* Zr3TaSi2 (Fmm2): PBEsol mean atomic volume 17.9 Å3/atom
* diindium selenide (P21/m): HSE06 mean atomic volume 27.1 Å3/atom
* ZnInPO (Pmc21): SevenNet-l3i5 (machine-learned potential) mean atomic volume 18.2 Å3/atom
* BaCaZn (P4/nmm): PBEsol mean atomic volume 33.9 Å3/atom
* Ti5In6 intermetallic (Immm): PET-OMat-S (machine-learned potential) mean atomic volume 20.3 Å3/atom
* Ni2CuSb (nickel copper antimonide) (Fm-3m): SevenNet-l3i5 (machine-learned potential) mean atomic volume 13.3 Å3/atom
* Cd3Hg2S3Se2 (C2): Stillinger-Weber (force field) mean atomic volume 26.1 Å3/atom
* Ba3SrCa2 intermetallic (P4/mmm): WC mean atomic volume 48.4 Å3/atom